Calculated properties

Hf<sub>2</sub>PtSe<sub>3</sub>Te<sub>3</sub> (space group Cm), [010] axis strained by -3%, remaining dimensions unchanged | r2SCAN+D3(BJ) | mean distance to the nearest neighbour: 2.639 Å | shortest distance from Te to its first shell of neighbours: 2.681 Å | longest distance from Te to its first shell of neighbours: 2.930 Å
AgIr7 (space group P4/mmm), -1.5% biaxial strain in the (110) plane, other dimensions held | r2SCAN | mean distance to the nearest neighbour: 2.661 Å | shortest distance from Ir to its first shell of neighbours: 2.630 Å | longest distance from Ir to its first shell of neighbours: 2.847 Å